Simulation summary

| Compound | Case | Theory | Remark | Result |
|---|---|---|---|---|
| BH₂F* → BH₂* + F* on Ru(0001) | - | rev-vdW-DF2 | not checked against measurements; a bond is so stretched that an adsorbate may be little more than its pieces | reaction energy at infinite separation of the adsorbed species 0.94 eV |
| Al–ligand bond breaking on Al-terminated Al₃Ta(110) (Al(CH₃CH(CH₂)CH₃)(CH₃)* → Al(CH₃CH(CH₂)CH₃)* + CH₃*) | - | optB88-vdW//rev-vdW-DF2 | this method puts whole depositions too far uphill | reaction energy at infinite separation of the adsorbed species 0.21 eV |
| amorphous Si₃N₄ film surface with NH₂ and NH site densities of 4.3 and 4.3 nm⁻², respectively | reaction N-H* + MoCl5 → N-MoCl4* + HCl at a full inhibitor layer of CF3C2H4SH (bound by CF3C2H4SH + NH2* → C3H4SF3* + NH3; 3.4 per nm²), 1.16 nm² cell | rev-vdW-DF2//r²SCAN+rVV10 | not checked against measurements; its edge-sharing tetrahedra may be unusually reactive; one patch of a glass that a learned potential made; the separated products may be too high; the slab has a lower form | energy of the separated products relative to the separated reactants 0.36 eV |
| the reaction Mo(NH3)(CO)5* → Mo(NH3)(CO)4* + CO* on Mo/N-terminated β-Mo2N(001) | - | rev-vdW-DF2 | this method puts whole depositions too far uphill | reaction energy at infinite separation of the adsorbed species -1.13 eV |
| surface reaction Al(CH₃)₂ClF_ads → Al(CH₃)ClF_ads + CH₃_ads on Al₃Ti(110), Al termination | - | optB88-vdW//rev-vdW-DF2 | this method puts whole depositions too far uphill | reaction energy at infinite separation of the adsorbed species 0.00 eV |
| slab of Si(110) whose top-layer atoms are each capped with one H | etch step (*Si)(*SiH)SiCl2 → the surface without it + SiCl2(g) (SiCl2 leaving; once the site has reacted with 1 HCl), 1.25 nm² cell | HSE06-D3(BJ)//r²SCAN+rVV10 | not checked against measurements | reaction energy (to the adsorbed products, before desorption) 1.20 eV |
| the reaction HCN* → CN* + H* on Ni/Si-terminated NiSi(010) (axes b < a < c) | - | optB88-vdW//rev-vdW-DF2 | not checked against measurements | reaction energy at infinite separation of the adsorbed species 0.18 eV |
| CH₃C(O)CHCC* → CH₂C(O)CHCC* + H* on the Si-terminated CoSi₂(111) surface | - | optB88-vdW//rev-vdW-DF2 | not checked against measurements; the surface itself rearranges | reaction energy at infinite separation of the adsorbed species 0.60 eV |
| the reaction CHC* + O* → C2* + OH* on Ir(211) | - | r²SCAN+rVV10//rev-vdW-DF2 | not checked against measurements | reaction energy at infinite separation of the adsorbed species 0.41 eV |
| surface reaction CCCCC(a) → CCC(a) + C2(a) over Al-terminated TiAl(110) (γ phase) | - | r²SCAN+rVV10//rev-vdW-DF2 | not checked against measurements; the slab's lower magnetic state isn't used | reaction energy at infinite separation of the adsorbed species 0.16 eV |
| H-passivated Si(001) (2×1) in which the first atom's dimer partner is one As atom | reaction H* + H* → H2(g) (recombinative desorption) at neighbouring atoms of two dimers in one row (Si-H and Si-H), no H on As, 2.36 nm² cell | r²SCAN+rVV10 | not checked against measurements | net reaction energy to the desorbed, separated products 2.33 eV; energy change of reaction up to the adsorbed products 2.29 eV; energy required to desorb the gaseous product 0.04 eV |
| the reaction cyclo[CH(O)CHCHCHCHCH]* → cyclo[CCHCH(O)CHCHCH]* + H* on Rh(211) | - | RPBE//rev-vdW-DF2 | not checked against measurements | reaction energy at infinite separation of the adsorbed species 0.64 eV |
| the reaction CH3F* → CH3* + F* on Si-terminated C54-TiSi2(111) | - | optB88-vdW//rev-vdW-DF2 | not checked against measurements | reaction energy at infinite separation of the adsorbed species -1.76 eV |
| SiIOCH₃* → SiOCH₃* + I* on the Si-terminated NbSi₂(101̄2) surface | - | rev-vdW-DF2 | not checked against measurements; the surface itself rearranges | reaction energy at infinite separation of the adsorbed species -0.85 eV |
| bare Mo(110) | reaction MoO2Cl2 → MoO2Cl2* (between the inhibitors) at a full inhibitor layer of butanoic acid (bound by nPrCOOH → C4H7O* + O* + ½ H2; 3.9 per nm²), 1.54 nm² cell | rev-vdW-DF2//r²SCAN+rVV10 | not checked against measurements; the inhibitors move aside, over an unknown barrier | energy of the adsorbed products relative to the separated reactants -1.80 eV |
| amorphous HfO2 with 6.7 OH per nm² | reaction O-H* + HfCpCl3 → O-Hf(C5H5)Cl2* + HCl (HfCpCl3 = trichloro(cyclopentadienyl)hafnium) at a full inhibitor layer of bis(dimethylamino)dimethylsilane (bound by SiMe2(NMe2)2 + H* → SiC4H12N* + C2H7N; 1.7 per nm²), less one molecule per cell,, 1.19 nm² cell | optB88-vdW//r²SCAN+rVV10 | not checked against measurements; one patch of a glass that a learned potential made | energy of the adsorbed products relative to the separated reactants -1.00 eV |
| WOCl₄* + H* → WOCl₃* + HCl* step on the (110) surface of W | - | rev-vdW-DF2 | this method puts whole depositions too far uphill | reaction energy at infinite separation of the adsorbed species 1.15 eV |
| borosilicate glass with four B to 15 Si (modelled as Si30B8O72) | reaction B-O + H2O → B-OH + H-O of one molecule with one B-O bond, lowest found in a search over such bonds | rev-vdW-DF2 on r²SCAN+rVV10 geometries | the same calculation in r2SCAN+rVV10 missed its lab check on reaction energies; the glass is a bond-switching model | ΔrE relative to the infinitely separated molecule and glass, negative if exoergic -0.82 eV |
| amorphous Al2O3 with 7.2 OH per nm² | reaction [C5H7O2]* + AlMe2(OiPr) → Me* + [C5H7O2]AlMe(OiPr)* (AlMe2(OiPr) = isopropoxodimethylaluminium) at a full inhibitor layer of acetylacetone (enol) (bound by Hacac + OH* → C5H7O2* + H2O; 3.6 per nm²), 1.11 nm² cell | r²SCAN+rVV10 | not checked against measurements; a product has no bond to the surface, and might desorb; one patch of a glass that a learned potential made; the slab has a lower form | energy of the adsorbed products relative to the separated reactants -2.33 eV |
| borophosphosilicate glass with a 3:2:14 molar ratio of boron to phosphorus to silicon (model composition Si₂₈B₆P₄O₇₅) | reaction B-O + NH3 → B-NH2 + H-O of one molecule with one B-O bond, mean over 3 typical bonds | r²SCAN on r²SCAN+rVV10 geometries | the same calculation in r2SCAN+rVV10 missed its lab check on reaction energies; the glass is a bond-switching model | ΔrE relative to the infinitely separated molecule and glass, negative if exoergic 0.35 eV |
| the reaction Al(CH3)2ClI* + ScI2* → Al(CH3)ClI* + Sc(CH3)I2* on Al/Sc-terminated Al3Sc(111) | - | r²SCAN+rVV10//rev-vdW-DF2 | this method puts whole depositions too far uphill | reaction energy at infinite separation of the adsorbed species -0.63 eV |
| clean Si(001)-(2×1) | reaction SnCl2(g) → SnCl2* (addition to dangling bonds; the Sn atom bridges the two sites) at the two atoms of one dimer (bare Ge and bare Ge), 2.36 nm² cell | RPBE//r²SCAN+rVV10 | not checked against measurements | reaction energy from separated reactants to product -0.25 eV |
| amorphous SiOₓ with x = 1.75 (modelled as Si40O70) | reaction Si-Si + H2O → Si-OH + H-Si of one molecule with one Si-Si bond, at one 2.32 Å bond picked for a low transition state and as typical, with the attacked Si bonded to 3 O and 1 Si, and the leaving Si to 3 O and 1 Si at angles of 103°, 111° and 119° to the bond | r²SCAN+rVV10 | this method missed its lab check on reaction energies; the glass is a bond-switching model; other bonds change too | ΔrE relative to the infinitely separated molecule and glass, negative if exoergic -0.48 eV |
| TaCl₅* + NH* formation from Ta(NH)Cl₅* on the (101̄1) plane of ε-TaN with a terminating N layer | - | rev-vdW-DF2 | this method puts whole depositions too far uphill | reaction energy at infinite separation of the adsorbed species -1.20 eV |
| a-SiO₂ with an OH site density of 4.1 sites/nm² | reaction O-H* + Hf(NMe2)4 → O-Hf(NMe2)3* + HNMe2 (Hf(NMe2)4 = tetrakis(dimethylamido)hafnium) at a full inhibitor layer of butyl(dimethylamino)dimethylsilane (bound by SiMe2(nBu)(NMe2) + H* → SiC6H15* + C2H7N; 2.1 per nm²), less one molecule per cell,, 1.45 nm² cell | optB88-vdW//r²SCAN+rVV10 | not checked against measurements; one patch of a glass that a learned potential made; the slab has a lower form | energy of the adsorbed products relative to the separated reactants -2.34 eV; energy of the separated products relative to the separated reactants -1.84 eV |
| the reaction SiHCH3* → SiCH3* + H* on Si-terminated TiSi(210) (axes b < c < a) | - | optB88-vdW//rev-vdW-DF2 | not checked against measurements | reaction energy at infinite separation of the adsorbed species 0.40 eV |
| otherwise clean Si(001)-2×1 in which one C atom replaces the first atom's dimer partner | reaction H* + H* → H2(g) (recombinative desorption) at neighbouring atoms of two dimers in one row (Si-H and Si-H), 2.36 nm² cell | r²SCAN+rVV10 | not checked against measurements | net reaction energy to the desorbed, separated products 1.73 eV; energy change of reaction up to the adsorbed products 1.74 eV; energy required to desorb the gaseous product -0.01 eV |
| the reaction SiI3OH* → SiI2OH* + I* on Si-terminated hexagonal MoSi2(10-11) | - | RPBE//rev-vdW-DF2 | not checked against measurements; the surface itself rearranges | reaction energy at infinite separation of the adsorbed species -0.91 eV |
| MoI₄ + SiCl₃ → MoI₃ + SiCl₃I reaction with all species adsorbed on Si-terminated Mo₃Si(110) | - | rev-vdW-DF2 | this method puts whole depositions too far uphill; an adsorbed state has a lower form, perhaps behind a barrier | reaction energy at infinite separation of the adsorbed species 0.57 eV |
| the reaction Co(Me-amd)* → Co(CH3NC(CH3)NCH2)* + H* on Al/Co-terminated CoAl(110) | Me-amd: N,N'-dimethylacetamidinate | r²SCAN+rVV10//rev-vdW-DF2 | this method puts whole depositions too far uphill; the energy of spin polarization is rev-vdW-DF2's; the program warned about an electronic state; the slab's lower magnetic state isn't used | reaction energy at infinite separation of the adsorbed species -0.90 eV |
| conversion of adsorbed N(CH₃)₂ and adsorbed N₂H₄ into adsorbed HN(CH₃)₂ and adsorbed NH₂NH on N/Ti-terminated TiN(100) | - | rev-vdW-DF2 | not checked against measurements | reaction energy at infinite separation of the adsorbed species -0.26 eV |
| clean Cu(111) surface | reaction Ta(NMe2)5 → C10H29N5Ta* + H* (by C-H scission; Ta(NMe2)5 = pentakis(dimethylamido)tantalum), 0.88 nm² cell | rev-vdW-DF2//r²SCAN+rVV10 | not checked against measurements | energy of the adsorbed products relative to the separated reactants -0.47 eV |